Computed values

C6H2B2Cl2O4 (P-1), at 4 GPa; vdW-DF2 (remark: doubtful); hole mass (harmonic mean over directions) 1.456 m_e
AuTaBr6 (R-3), at 8 GPa; HSE06 hybrid DFT (remark: doubtful); hole mass (harmonic mean over directions) 0.500 m_e
Al2SnSe (#122); r2SCAN meta-GGA (remark: doubtful); hole mass (harmonic mean over directions) 0.493 m_e
ZnGaNO (Pca21), -1.5% uniaxial strain along [100]; DFT (PBEsol); hole mass (harmonic mean over directions) 0.434 m_e; energy relative to the unstrained cell 1.697 meV/atom; uniaxial stress, positive in tension -2.987 GPa
CdIn2SiO6 (#146); rMS-RPBEl (remark: doubtful); hole mass (harmonic mean over directions) 2.563 m_e
C2H6N10O2 (#2); rVV10 (remark: doubtful); hole mass (harmonic mean over directions) 3.762 m_e
RuN3O3Br (#186), in the unit cell of FeN3O3Br; DFT (PBEsol) (remark: doubtful); hole mass (harmonic mean over directions) 2.421 m_e
Pb3ZnS4 (#25); r2SCAN meta-GGA; hole mass (harmonic mean over directions) 0.323 m_e
C22H12S4 (#2); r2SCAN+D3(BJ) (remark: doubtful: the cell isn't fully relaxed); hole mass (harmonic mean over directions) 3.885 m_e
Ba2YNbO6 (Fm-3m), +1% uniaxial strain along [111]; DFT (PBEsol) (remark: doubtful); hole mass (harmonic mean over directions) 1.400 m_e
Sr3MgFe2O9 (#164), -3% equibiaxial strain in (0001); DFT (PBEsol); hole mass (harmonic mean over directions) 1.172 m_e; largest spin moment on one atom 2.199 μB; energy relative to the unstrained cell 21.77 meV/atom; mean in-plane stress, positive in tension -10.53 GPa
α-cristobalite silicon(IV) oxide (#92), shear strain of +1.5% between the [001] and [110] directions; r2SCAN meta-GGA; hole mass (harmonic mean over directions) 1.869 m_e; energy relative to the unstrained cell 0.810 meV/atom; shear stress 1.137 GPa
KLaSn2O6 (#121), +1% equibiaxial strain in (001); DFT (PBEsol) (remark: doubtful); hole mass (harmonic mean over directions) 1.367 m_e
Cu4Al2InBS8 (#5), +1% equibiaxial strain in (001); TM; hole mass (harmonic mean over directions) 0.895 m_e
RbInAs (#12); r2SCAN meta-GGA; hole mass (harmonic mean over directions) 0.804 m_e; shear modulus (Hill average) 7.49 GPa; Young's modulus (Hill average) 20.42 GPa; Poisson's ratio (Hill average) 0.363; longitudinal speed of sound in a polycrystal 2.767 km/s
PbCd3SeTe3 (#25), +1% equibiaxial strain in (001), other strain components zero; HLE17 (remark: doubtful); hole mass (harmonic mean over directions) 1.191 m_e
Be2Zn3S5 (#160), in the unit cell of Be2Zn3Se5; r2SCAN+D4; hole mass (harmonic mean over directions) 0.529 m_e
Ca2Ta2O7 (calcium pyrotantalate) (#227), +1% equibiaxial strain in (001); r2SCAN meta-GGA; hole mass (harmonic mean over directions) 1.768 m_e; energy relative to the unstrained cell 2.313 meV/atom; mean in-plane stress, positive in tension 3.111 GPa
GeSiO4 (#43), uniaxial strain ε = -1.5% along [001]; GLLB-SC; hole mass (harmonic mean over directions) 2.432 m_e
alpha-dimagnesium tricarbide, at 12 GPa; mTASK; hole mass (harmonic mean over directions) 1.135 m_e; median energy of the optical transitions 6.148 eV
C8H4N2Se2 (#14); r2SCAN+D3(BJ); hole mass (harmonic mean over directions) 2.796 m_e
In4Al3Sb4As3 (#44), in the unit cell of Ga4Al3Sb4As3; DFT (PBEsol); hole mass (harmonic mean over directions) 0.144 m_e
MgSc2Se4 (magnesium scandium selenide) (#111); MS-B86bl (remark: doubtful); hole mass (harmonic mean over directions) 2.355 m_e
BPH5Br (#36); DFT-LDA (remark: doubtful); hole mass (harmonic mean over directions) 2.981 m_e